First-principles data

PBEsol predicts that Ni2Mn3O8 in C2/m, no. 12 has a magnetic moment of 0.38 μB per atom.

HSE06 predicts that ordered Cd0.5Zn0.5Te0.75Se0.25 in Cmm2, no. 35 has a theoretical least direct gap of 1.57 eV and a theoretical band gap with spin-orbit coupling of 1.33 eV.

r2SCAN+rVV10 gives the (11-20) surface of Ca3MoO6 in R-3 (remark: may be polar) a surface energy of 1.96 J/m².

r2SCAN predicts that the (102) surface of RbCu4S3 in P4/mmm has a work function of 4.42 eV.

r2SCAN predicts that a (131)-oriented YCoSi2 surface in Cmcm, no. 63 (spin-unpolarized) has a surface energy of 1.51 J/m².

HSE06+D3 predicts that C2S2F4 in Pbca, no. 61 has a theoretical least direct gap of 4.72 eV, a density of 2.14 g/cm³ and an energy above competing phases of 284 meV/atom.

r2SCAN predicts that 6H-perovskite Ba3MgSb2O9 has a formation energy of -2.53 eV per atom.

r2SCAN+rVV10 gives SrAs2P in C2/m, no. 12 an elongation of the equilibrium shape of 1.07, a flatness of the equilibrium shape of 1.206, a share of the equilibrium shape on its main form of face of 38 %, a mean surface energy of the equilibrium shape of 0.69 J/m², a formation energy of a 5 nm particle of -0.617 eV per atom and a sphericity of the equilibrium shape of 0.91.